r²SCAN-D4/SMD//B3LYP-D4 gives the wet chemical oxidation of the Si-Si bond in silicon (cluster model SiH₂(SiH₃)-SiH₃) by aqueous HO₂⁻ (no further explicit waters, etchant at 1 mol/L, an alternative to the lowest path found, multistep oxidation) (remark: this method missed its lab check; rough, as a constrained structure stands in for a saddle; with so few waters the barrier may be far off) a Gibbs energy barrier at 25 °C (largest rise from the reactants or any minimum reached first) of 25.7 kJ/mol.
detailed balance with unit sticking on RPBE//rev-vdW-DF2 gives CH₃CH₂NCH₂ adsorbed on the Al-terminated Ni₂Al₃(10-11) surface (remark: the same calculation in rev-vdW-DF2 missed its lab check on binding energies) a log10 of the desorption rate constant in s⁻¹ (200 °C) of 0.6, a log10 of the desorption rate constant in s⁻¹ (300 °C) of 3.6 and a log10 of the desorption rate constant in s⁻¹ (400 °C) of 5.7.
LAK with a full core hole on r²SCAN geometries predicts that the O atom (of those within 4 Å) whose 1s level changes most at an O vacancy (charge +2) in amorphous gallium zinc oxide with an atomic Ga:Zn ratio of 1:5 (remark: such values missed their lab check; a learned potential made the glass; some sites include a lasting rearrangement of the glass) has a shift of the onset of the O K-edge absorption (relative to the same atom without the defect, highest of 29 sites) of 0.30 eV, a scatter (1σ) of the shift of the onset of the O K-edge absorption (over 29 sites) of 0.39 eV, a shift of the onset of the O K-edge absorption (relative to the same atom without the defect, mean over the 5 sites where it's bonded to 1 Ga and 2 Zn) of -0.38 eV, a shift of the onset of the O K-edge absorption (relative to the same atom without the defect, mean over the 12 sites where it's bonded to 1 Ga and 3 Zn) of -0.30 eV, a shift of the onset of the O K-edge absorption (relative to the same atom without the defect, mean over the 3 sites where it's bonded to 3 Zn) of -0.60 eV and a shift of the onset of the O K-edge absorption (relative to the same atom without the defect, mean over the 7 sites where it's bonded to 4 Zn) of -0.06 eV.
harmonic transition-state theory on optB88-vdW//rev-vdW-DF2 predicts that the surface reaction SiH₃Cl* → SiH₃* + Cl* on CsCl-type RuSi (110), Ru/Si-terminated, carrying 13.4 O per nm² beforehand (supercell area of 0.97 nm²) (remark: the same calculation in rev-vdW-DF2 missed its lab check on clean surfaces' barriers; the surface itself rearranges; the layer rearranges into a lower form than its reference; it may split as it lands; the layer has a lower arrangement that the search missed; the barrier may be too high, as the path starts above the reactants' lowest state; counts from the reactant's rearranged layer; the top may be too high, as its layer is in a higher form than the reactant's; may include a further rebuilding of the surface) has a log10 of the forward rate constant in s⁻¹ (200 °C) of -18.4, a log10 of the forward rate constant in s⁻¹ (300 °C) of -13.2 and a log10 of the forward rate constant in s⁻¹ (400 °C) of -9.5.